Computed values

amorphous SiO$_{2}$ surface with OH at an areal density of 4.1 nm⁻², surface Si atom (bonded to 4 O; 1.7 Å below the surface's top heavy atom; one of 7 alike)
functional: r²SCAN+rVV10
remark: one small patch, and a learned potential made the glass; the surface is metastable, as it has a lower form
shortest bond length Si-O: 1.61 Å
longest bond length Si-O: 1.65 Å